Q: What does DD-r2SCANH give for rhombohedral Si$_2$Br (R$\bar{3}$m)?
A: The theoretical smallest direct gap is 2.539 eV.

Q: What does PBEsol give for ScZn3InO6 (R3m) (on the lattice of ScZn3GaO6)?
A: The theoretical smallest direct gap is 0.341 eV.

Q: What does M06-2X give for rhombohedral NbKCl$_6$ (R$\bar{3}$) (at 8 GPa)?
A: The theoretical smallest direct gap is 5.964 eV.

Task: estimate the LDA result for rhombohedral AuRb$_3$SeS (R3c) (on the lattice of K3AuSeS).
Answer: theoretical smallest direct gap 2.132 eV

Task: estimate the PBEsol+D3(BJ) result for monoclinic Mg$_3$PBrI$_2$ (Pm).
Answer: theoretical smallest direct gap 2.115 eV

Task: estimate the HSE06 result for KAg$_{2}$PSe$_{4}$ (I$\bar{4}$2m).
Answer: theoretical smallest direct gap 2.060 eV and hole mass (harmonic mean over directions) 0.521 m_e

Task: estimate the HSE06 result for trigonal ordered Sn$_{0.25}$Si$_{0.75}$ (P3m1) (-1% uniaxial strain along [0001]).
Answer: theoretical smallest direct gap 0.620 eV

Task: estimate the HSE06 result for Ra3SrSe4 (Cmmm).
Answer: theoretical smallest direct gap 3.012 eV

Q: What does r2SCAN give for Mg2Cd2STe3 (Cm) (at 0.5 GPa)?
A: The theoretical smallest direct gap is 1.767 eV.

Task: estimate the LC-ωPBE result for Pb5SnS4Se2 (P-3m1) (-1.2% biaxial strain in the (11-20) plane).
Answer: theoretical smallest direct gap 4.209 eV, energy relative to the unstrained cell 2.770 meV/atom and mean in-plane stress, positive in tension -1.412 GPa

Task: estimate the evGW0@r2SCAN result for orthorhombic TiSi$_3$O$_8$ (Cmmm).
Answer: theoretical smallest direct gap 4.731 eV

Q: What does HSE06 give for Y2SSe2 (C2/m)?
A: The theoretical smallest direct gap is 2.702 eV.

Task: estimate the r2SCAN+rVV10 result for Tl6WO12 (R-3).
Answer: theoretical smallest direct gap 0.575 eV

Task: estimate the HISS result for orthorhombic SiS$_2$ (Pna2$_1$) (+1.5% biaxial strain in the (001) plane).
Answer: theoretical smallest direct gap 4.936 eV, energy relative to the unstrained cell 2.143 meV/atom and mean in-plane stress, positive in tension 1.006 GPa

Task: estimate the HSE06 result for tetragonal NbLaSe$_4$ (I4$_1$/a).
Answer: theoretical smallest direct gap 1.496 eV

Task: estimate the optB86b-vdW result for orthorhombic TiLi$_2$O$_3$ (Cmmm) (on the lattice of Li2ZrO3).
Answer: theoretical smallest direct gap 2.197 eV

Q: What does HSE06 give for orthorhombic PbBa$_2$F$_6$ (Immm)?
A: The theoretical smallest direct gap is 6.772 eV.

Q: What does HSE06 give for Be2Sn2PAs3 (C2) (-1.5% biaxial strain in the (001) plane)?
A: The theoretical smallest direct gap is 1.400 eV, the energy relative to the unstrained cell is 4.535 meV/atom and the mean in-plane stress, positive in tension is -2.292 GPa.

Q: What does DD-PBE0 give for LuGaTe3 (Cmc21) (on the lattice of ScGaTe3)?
A: The theoretical smallest direct gap is 0.837 eV.

Task: estimate the SCAN0 result for HBr phase III.
Answer: theoretical smallest direct gap 7.024 eV

Task: estimate the HSEsol result for GeSiO4 (Cmmm) (at 8 GPa).
Answer: theoretical smallest direct gap 5.586 eV

Task: estimate the PBEsol result for trigonal Al$_2$InP$_3$ (P3m1) (at 3 GPa).
Answer: theoretical smallest direct gap 2.044 eV

Q: What does HSE06 give for rhombohedral ordered GeS$_{0.2}$Se$_{0.6}$Te$_{0.2}$ (R3m)?
A: The theoretical smallest direct gap is 0.860 eV.

As measured, unstrained SiC (cubic, F-43m) has a smallest direct gap of 6.0 eV (300 K).
Q: What does GW (G0W0@HSE06) give for 2H-SiC (P6$_3$mc) (-1.2% uniaxial strain along [1-100])?
A: The theoretical smallest direct gap is 5.472 eV.

Task: estimate the LDA result for Na$_{2}$ScSbS$_{4}$ (P2/m).
Answer: theoretical smallest direct gap 1.357 eV

Q: What does LDA give for TeSe3O8 (Ama2)?
A: The theoretical smallest direct gap is 3.303 eV.

Task: estimate the HISS result for rhombohedral ordered Hg$_{0.25}$Cd$_{0.75}$S$_{0.75}$Te$_{0.25}$ (R3m) (on the lattice of HgZn3S3Te).
Answer: theoretical smallest direct gap 0.560 eV

Task: estimate the r2SCAN+D3(BJ)-ATM result for trigonal CdCsSbCl$_6$ (P312).
Answer: theoretical smallest direct gap 3.851 eV

Q: What does DD-PBE0 give for CdZn2SeTe2 (P2) (+1.2% uniaxial strain along [010])?
A: The theoretical smallest direct gap is 0.903 eV.

Q: What does HSE06 give for rhombohedral ordered CoPSe$_{0.25}$S$_{0.75}$ (R3) (-1.2% biaxial strain in the (10-10) plane)?
A: The theoretical smallest direct gap is 2.297 eV.

In experiments on unstrained ZnO (zinc blende, F-43m), the band gap is 3.27 eV.
Task: estimate the PBEsol+D3 result for cubic ZnO (F$\bar{4}$3m) (+4.5% uniaxial strain along [001], other dimensions held).
Answer: theoretical smallest direct gap 0.505 eV

Q: What does r2SCAN+rVV10 give for trigonal Hf$_2$ZrSSe$_5$ (P3m1)?
A: The theoretical smallest direct gap is 1.228 eV.